DFT results

PET-OMAD-S+D3(BJ) (machine-learned potential) predicts that monoclinic ordered W0.75Mo0.25S0.75Se1.25 (space group Cm, monoclinic) (ε_biax = -1.6% in the (100) plane) has a volume of 17.5 Å³/atom.